DFT results

At the harmonic transition-state theory on RPBE//rev-vdW-DF2 level, the surface reaction SiClF(ads) → SiCl(ads) + F(ads) on C49-TiSi2(021) with Si termination (lattice parameters a < c < b) shows a log10 k_fwd (s⁻¹) at 200 °C of 3.6, a log10 k_fwd (s⁻¹) at 300 °C of 5.2, a log10 k_fwd (s⁻¹) at 400 °C of 6.3 and a log10(k_rev/s⁻¹) at 300 °C, per site at unit coverages of 4.3. According to HSE06 hybrid DFT, interstitial O (O_i) in ZnO (global-minimum configuration found for each charge state) (remark: not checked against measurements) has an algebraically smallest eigenvalue of Pij, the elastic dipole tensor, in the 0 charge state (positive if the crystal expands) of 8.9 eV, an intermediate principal elastic dipole component, charge 0 (sign convention: positive = expansive) of 9.1 eV and a P1 in the 0 charge state (elastic dipole principal values ordered P1 ≥ P2 ≥ P3, positive for dilatation of the crystal) of 12.4 eV. At the transition-state theory with Eckart tunneling on ωB97M-V//ωB97X-D3(BJ) level, the gas-phase reaction CoCp(CO) + Si(OH)(NH2)3 → CoH(OSi(NH2)3)Cp(CO) (second reactant: a molecular model of a silanol on nitride; surface modeled: silicon nitride) (remark: not checked against measurements; needs a change of spin, so may be far slower) shows a log10 of the per-collision reaction probability for the singlet pathway at 100 °C in the high-pressure limit of -20.8, a log10 of the per-collision reaction probability for the singlet pathway at 200 °C in the high-pressure limit of -18.0, a log10 of the per-collision reaction probability for the singlet pathway at 300 °C in the high-pressure limit of -16.2 and a log10 of the per-collision reaction probability for the singlet pathway at 400 °C in the high-pressure limit of -14.9. According to r2SCAN+rVV10, a C atom (in C3H6O2; bonded to 2 H and 2 C) of reacted EtCOOH (turned into C4H9O2 (with CH3 from the slab, on Si)) on amorphous SiO2 with 4.1 Si-CH3 groups/nm² (0.69 nm⁻² coverage) (remark: one small patch, and a learned potential made the glass; other products may be lower) has a shortest C-H bond distance of 1.09 Å, a longest C–H bond length of 1.10 Å, a shortest C–C bond of 1.52 Å, a largest bonded C–C distance of 1.53 Å and a height relative to the topmost heavy atom of the surface before adsorption of 0.8 Å. At the rev-vdW-DF2 level, an Al(100) substrate with a pseudomorphic Au coating (remark: the same calculation in r2SCAN+rVV10 missed its lab check on wetting) shows a ΔE per atom for adding monolayer 1 from unstrained bulk metal (< 0 for wetting) of -0.44 eV, an energy per atom to add ML 2, referenced to strain-free bulk metal of 0.11 eV, an energy per atom to add ML 3, referenced to strain-free bulk metal of 0.00 eV, a Δγ = (EML/sub − E_sub − N E_bulk)/A of -0.87 J/m2, an average energy per atom to desorb the whole first monolayer as free atoms of 3.81 eV and an energy change per atom on swapping the first monolayer with the substrate's outermost layer of 0.00 eV. According to RPBE on rescaled r2SCAN geometries, a free-standing (111) nanofilm (thickness 3.06 nm) of cubic TiN (Fm-3m, no. 225) (thickness 25 atomic layers, two Ti-terminated surfaces, T = 300 K, I ∥ [10-1]) (remark: not checked against measurements) has a G_ball/W of 27.6 G₀/nm, a Sharvin conductance per unit cross section GSh/A of 0.694 ×10¹⁵ S/m², a conductance per unit cross section relative to bulk in the ballistic limit of 0.564, a CRTA conductivity divided by the bulk value at identical τ of 0.354 and a majority-spin fraction of the ballistic conductance of 49 %. At the CCSD(T)//ωB97X-D3(BJ) level, the gas-phase dissociation SnCl(OH)3 → SnCl(OH)2 + OH (remark: not checked against measurements) shows a 0 K bond dissociation energy of 3.82 eV. According to B2GP-PLYP-D3(BJ)//ωB97X-D3(BJ), the gas-phase dissociative ionization e⁻ + Ni(CO) → Ni + CO⁺ + 2 e⁻ (remark: not checked against measurements; the double hybrid and the other functionals disagree) has a 0 K thermochemical threshold energy of 16.83 eV.